In5AgSe8 (P-42m) by r2SCAN => G_H 14.55 GPa, E_Hill 37.49 GPa, C11 44.77 GPa, C12 30.71 GPa, C13 20.95 GPa, C33 36.55 GPa
Zn3Ni2PtZr3 (P-62m) by SevenNet-0 (machine-learned potential) => G_H 21.69 GPa, E_Hill 61.87 GPa, C11 171.5 GPa, C12 132.9 GPa, C13 128.8 GPa, C33 146.7 GPa